[rVV10] Ti2MnS6 [C2/m]: density of states within about 0.4 eV of the Fermi level = 0.275 states/eV per atom, spin polarisation near the Fermi level = -19.87 %, largest spin moment on one atom = 2.728 μB
[HISS] Bi3 Yb4 [I4̄3d], neutral carbon interstitial (Cᵢ), 28 atoms/cell: density of states within about 0.4 eV of the Fermi level = 0.482 states/eV per atom
[AM05] Al3 La1 Mn1 [Pm3̄m]: density of states within about 0.4 eV of the Fermi level = 0.384 states/eV per atom
[r2SCAN+rVV10] B4 Mo3 V3 [C2]: density of states within about 0.4 eV of the Fermi level = 0.418 states/eV per atom
[r2SCAN+SOC] Al1 O6 Si2 [C222], germanium incorporated on the aluminum sublattice (Ge_Al), substitution level 1/4: density of states within about 0.4 eV of the Fermi level = 0.553 states/eV per atom
[HSE06 hybrid DFT] Al4 Co2 Ni1 Ru1 [P4/mmm]: density of states within about 0.4 eV of the Fermi level = 0.236 states/eV per atom, spin polarisation near the Fermi level = 6.52 %, largest spin moment on one atom = 1.317 μB
[DFT-LDA] Pd2 Si1 Y1 [P6₃/mmc]: density of states within about 0.4 eV of the Fermi level = 0.517 states/eV per atom
[HSE06 hybrid DFT] Ba2WAlO6 [I4/mmm], neutral O interstitial, 30-atom cell: density of states within about 0.4 eV of the Fermi level = 0.123 states/eV per atom
[LAK] Mo1 N1 Ta1 [P4/nmm], indium incorporated on the molybdenum sublattice (In_Mo), substitution level 1/8: density of states within about 0.4 eV of the Fermi level = 0.298 states/eV per atom
[optPBE-vdW] eta-carbide-type Ti₄Cu₂O, tin incorporated on the titanium sublattice (Sn_Ti) (16-fold site), substitution level 1/16: density of states within about 0.4 eV of the Fermi level = 0.820 states/eV per atom, net spin moment of the cell = 0.001 μB, largest spin moment on one atom = 0.001 μB
[r2SCAN meta-GGA] Au5 Hf3 [P4/mmm], neutral gold vacancy (V_Au) (site 2 of 3), 32 atoms/cell: density of states within about 0.4 eV of the Fermi level = 0.501 states/eV per atom
[AM05] Co3 Rh3 W2 [P6̄m2], neutral antisite tungsten on the rhodium sublattice (W_Rh), 24 atoms/cell: density of states within about 0.4 eV of the Fermi level = 0.922 states/eV per atom, spin polarisation near the Fermi level = -0.89 %, net spin moment of the cell = 1.071 μB, largest spin moment on one atom = 0.178 μB
[HSE06 hybrid DFT] Ba1 In6 Pt4 [P6̄m2], aluminum incorporated on the indium sublattice (Al_In) (12-fold site), substitution level 1/18: density of states within about 0.4 eV of the Fermi level = 0.284 states/eV per atom
[DFT (PBEsol)] CaLaCo4Ge4 [P4/mmm], Zr substituting for La, 1 in 4: density of states within about 0.4 eV of the Fermi level = 0.702 states/eV per atom
[HSE06 hybrid DFT] C1 Sb1 Ti6 [R3̄], germanium incorporated on the antimony sublattice (Ge_Sb), substitution level 1/4: density of states within about 0.4 eV of the Fermi level = 0.410 states/eV per atom
[HISS] Al1 Au1 Ta2 [Immm]: density of states within about 0.4 eV of the Fermi level = 0.408 states/eV per atom